First-principles data

Crystal  Symmetry  Case  Method  Remark  Result  measured
InTi₃B (100)  Pm-3m  -  r²SCAN  on the Ti2B side of (100), with the saddle 0.57 eV below the gas  r²SCAN barrier height Eb for dissociative chemisorption of gaseous NH₃ 0.00 eV  -
Ir₃Mo (0001)  P6₃/mmc  -  r²SCAN  on (0001), with the saddle 0.10 eV below the gas  r²SCAN barrier height Eb for dissociative chemisorption of gaseous H₂O 0.00 eV  -
stannite-type CdCu₂SiTe₄  -  -  r²SCAN  -  calculated density 5.77 g/cm^3; energy above the lowest-energy combination of other phases 10 meV/atom; cohesive energy Ec 3.06 eV/atom  density 5.86 g/cm³ (stannite, 300 K, X-ray)
Cr₂Ta₂C₃  R-3m  -  r²SCAN  -  average volume per atom 11.1 Å3/atom  -
SnY₂I₂  R-3m  scheme: MBD-FI, parts: layers  HSE06 without dispersion (on r2SCAN+rVV10's structures)  -  HSE06 exfoliation energy without dispersion correction -1.2 meV/Å²  -
Sr23MgHf4O32  Amm2  -  r2SCAN0  -  net magnetic moment μ 0.00 μB per atom  -
CaH  R-3m  -  rev-vdW-DF2  -  formation energy from the elements -0.43 eV/atom  -
In₂Ag₂Te₃S  C2  -  G0W0@r2SCAN (with r2SCAN's spin-orbit coupling added)  -  computed min. direct gap (G0W0, incl. SOC) 0.98 eV; computed ΔEg (direct minus fundamental, SOC-corrected G0W0) 0.00 eV  -